First-principles data

formula  symmetry  method  remark  elastic Debye temperature [K]
YSc<sub>3</sub>P<sub>4</sub>  #221  vdW-DF3-opt1  -  515.0
ordered Cs<sub>0.4</sub>Na<sub>0.6</sub>H  #12  DFT (PBEsol)  -  229.0
Sr<sub>2</sub>SnGaSi  #6  HSE06 hybrid DFT  -  272.1
V<sub>2</sub>Zn<sub>5</sub>Fe  #21  DFT (PBEsol)  doubtful: it relaxed to a cell whose proportions differ from the given one's by over 8%  331.4
MgCdSi2As4  I-4  DFT (PBEsol)  -  302.8
BaSr<sub>3</sub>CaO<sub>5</sub>  #8  HSE06 hybrid DFT  -  421.4
aluminum thiophosphate (AlPS<sub>4</sub>)  #82  rev-vdW-DF2  -  329.3
Ir4Bi4TeSe3  R3  optB88-vdW  -  269.1
ScAuO<sub>3</sub>  #65  DFT (PBEsol)  -  379.3
KYIn<sub>2</sub>I<sub>3</sub>Cl<sub>3</sub>  #1  DFT (PBEsol)  -  104.2
ZrZnIn<sub>2</sub>  #123  HSE06 hybrid DFT  -  324.7
MoRh<sub>2</sub>Al  #123  DFT (PBEsol)  -  524.9
Sc<sub>3</sub>Al<sub>3</sub>P<sub>2</sub>O<sub>6</sub>  #12  MACE-MPA-0 (machine-learned potential)  -  452.3
ordered Cd<sub>0.25</sub>Mg<sub>0.75</sub>O  #65  DFT (PBEsol)  -  651.2
Ac<sub>2</sub>SH<sub>4</sub>  #166  DFT-LDA  -  311.1
La<sub>2</sub>Pt<sub>2</sub>Zn  #71  HSE06 hybrid DFT  -  210.3